LaThB$_{2}$C$_{2}$ (space group C2/m); r2SCAN; heat of formation -0.51 eV per atom
PbBiF$_{5}$ (space group Pm); r2SCAN; heat of formation -2.56 eV per atom
Na$_{2}$TeBr$_{6}$ (space group R$\bar{3}$); rev-vdW-DF2; heat of formation -0.93 eV per atom
LaRu$_{3}$B$_{2}$ (space group P6/mmm); PBE; heat of formation -0.40 eV per atom